Computed values

## Al5AsP4 (Cmc21)
r2SCAN+rVV10 results
density: 2.65 g/cm^3
ΔE vs. competing phases: 7 meV atom⁻¹
energy of cohesion: 4.29 eV per atom

## AlSi2 (I41/amd), (001) surface
DFT-r2SCAN results
E_surf: 1.01 J/m^2

## Pd6PH3 (P4mm, tetragonal), spin-orbit: if heavy
anisotropic Eliashberg theory in r2SCAN results
anisotropic Migdal–Eliashberg critical temperature Tc (r²SCAN, SOC-corrected where applicable): 7.3 K

## Ga8Co5 (I41/a, tetragonal)
DFT-r2SCAN results
shear modulus G: 46 GPa
Young's modulus (Y): 123 GPa

## RuV2Si (P4122, tetragonal), spin-orbit: if heavy
linear response in r2SCAN results
EPC constant λ: 0.48

## trifluorosulfonium tetrafluoroborate ((SF3)(BF4)) (P213, cubic)
DFT-HSE06 results
calculated Eg^dir: 7.47 eV

## AlNb4Ti(102) (P4/mmm, tetragonal)
DFT (LDA) results
work function φ: 4.37 eV

## Al2CuNaTe4 (I-42m, tetragonal)
r2SCAN+rVV10 results
V/N: 30.0 A^3/atom

## gold monoselenide (AuSe) (P21/c, monoclinic)
r2SCAN with spin-orbit coupling results
signed inversion gap at the r2SCAN level (positive if normal, negative if inverted): 0.07 eV

## Sr2Bi2ZnTi3O12 (Cm), (11-1) surface
DFT-r2SCAN results
E_surf: 1.08 J/m^2

## GaInNi2Ta2 (P-4m2, tetragonal), temperature: 300
DFT-HSE06 results
κph at 300 K along the most thermally conductive direction, from the BTE at the HSE06 level: 14.04 W/mK
average isotopically pure lattice thermal conductivity at 300 K (BTE, HSE06): 13.51 W/mK
four-phonon scattering fraction for heat-carrying phonons at 300 K (BTE, HSE06): 2.4 %
phonon mean free path at which the normalized cumulative κL reaches 0.5 (BTE with HSE06, T = 300 K): 69.0 nm
300 K lattice thermal conductivity (LTC) along a from the Peierls–Boltzmann equation using HSE06: 14.04 W/mK
phononic thermal conductivity κph parallel to the crystallographic b axis at 300 K from the BTE at the HSE06 level: 14.04 W/mK

## Li2ZrS3 (C2/m)
DFT-r2SCAN results
V/N: 18.0 A^3/atom

## Al3BaTlO6 (P-43m, cubic)
DFT-r2SCAN results
V/N: 19.8 A^3/atom

## Ag2ZnSiTe4 (I-4)
r2SCAN+rVV10 results
heat of formation: -0.20 eV per atom

## Zr2Hf4Sc8ZnN15 (C2/m, monoclinic)
DFT-r2SCAN results
net magnetic moment μ: 0.00 μB per atom

## NbTlI3Br2Cl (P1, triclinic)
r2SCAN+rVV10 results
bulk elastic modulus: 11 GPa

## HfGeTe (P4/nmm, tetragonal)
phonons alone in r2SCAN, at 300 K results
electron MFP at 300 K from r²SCAN: 17.9 nm

## TaScCa2O6(010) (P21/m, monoclinic)
DFT-r2SCAN results
E_surf: 1.31 J/m^2

## Fe3Ni6S8 (R-3m, rhombohedral)
DFT-r2SCAN results
bulk elastic modulus: 87 GPa

## barium metatantalate (BaTa2O6) (Fm-3m, cubic)
DFT-r2SCAN results
net magnetic moment μ: 0.00 μB per atom

## Bi2In2Na2Sb5As (P21/m, monoclinic), temperature: 300
DFT-r2SCAN results
largest principal value of the r2SCAN BTE lattice thermal conductivity tensor at 300 K: 1.57 W/mK
average LTC at 300 K excluding isotope scattering, from r2SCAN Boltzmann transport calculations: 0.78 W/mK
fractional four-phonon contribution to the inverse lifetime of heat-carrying phonons at 300 K from Boltzmann transport theory at the r2SCAN level: 17.3 %
mean free path above which phonons carry half of the heat at 300 K (Boltzmann transport, r²SCAN): 13.8 nm
κph,a (300 K, r2SCAN BTE): 0.37 W/mK
lattice thermal conductivity along the b axis at 300 K (BTE, r2SCAN): 1.57 W/mK

## Ga3OCl5 (P-1, triclinic), element: O, hole: whole
r2SCAN, with a whole hole results
O K-edge E0 (first inflection, FCH): 533.3 eV
O K-edge first-peak energy with a full core hole: 533.8 eV
absorption cross-section at the first O K-edge peak with a full core hole: 1.542 Mb
energy of the strongest O K-edge peak (full core hole): 536.8 eV

## AlTe (P63/mmc)
r2SCAN+rVV10 results
density: 4.08 g/cm^3
ΔE vs. competing phases: 3 meV atom⁻¹
energy of cohesion: 3.55 eV per atom

## brannerite cadmium metavanadate
r2SCAN+U results
bulk elastic modulus: 87 GPa

## Sn2Rh3TiZr2Li3Ge (I-4m2, tetragonal)
r2SCAN+rVV10 results
calculated Eg^dir: 1.57 eV

## Ge2ON2 (Cmc21, orthorhombic)
DFT-r2SCAN results
density: 4.55 g/cm^3
ΔE vs. competing phases: 4 meV atom⁻¹
energy of cohesion: 4.69 eV per atom

## SnPtSe (Pca21, orthorhombic)
r2SCAN+rVV10 results
net magnetic moment μ: 0.00 μB per atom

## Ni2CoFe (P4/mmm, tetragonal)
DFT-r2SCAN results
shear modulus G: 88 GPa
Young's modulus (Y): 230 GPa

## CrGa5Mn4Ag5Te15 (Cm, monoclinic)
DFT-HSE06 results
heat of formation: -0.47 eV per atom

## Cu2Ag6Zn3Si2 (Cmmm)
DFT-r2SCAN results
density: 8.65 g/cm^3
ΔE vs. competing phases: 103 meV atom⁻¹
energy of cohesion: 2.93 eV per atom
density of states at the Fermi level: 0.26 per eV per atom

## wurtzite indium(III) phosphide
G0W0 from r2SCAN (with r2SCAN's spin-orbit coupling added) results
calculated direct QP gap (G₀W₀+SOC): 1.50 eV
lowest direct bandgap relative to the fundamental bandgap (one-shot GW with spin-orbit interaction): 0.00 eV

## Sn2AgP3 (Cmc21, orthorhombic)
HSE06+D3 results
calculated Eg^dir: 0.97 eV
density: 5.13 g/cm^3
ΔE vs. competing phases: 98 meV atom⁻¹